Simulation summary

N(CH$_{3}$)$_{2}$-precovered (3.4 nm⁻²) Al/Sc-terminated Al$_{3}$Sc(111) with AlH$_{3}$(N(CH$_{3}$)$_{3}$) adsorbed, in-plane cell area 1.16 nm²
functional: rev-vdW-DF2
remark: the layer rearranges into a higher form than its reference, and a lower one may exist; an adsorbed state may be short-lived
shortest bond from adsorbate Al to surface Al: 2.71 angstrom
smallest bond length between Al of the adsorbate and Sc of the surface: 2.89 angstrom
smallest bond length between H of the adsorbate and Sc of the surface: 2.02 angstrom
smallest bond length between H of the adsorbate and Al of the surface: 1.86 angstrom
internal Al-N bond length of the adsorbate: 2.14 angstrom
internal C-N bond length of the adsorbate: 1.48 angstrom